CuLiClBr (P3m1), (11-20)-oriented surface, 7.8 Å thin film
functional: r2SCAN+D3(BJ)
CBM depth below vacuum: 2.57 eV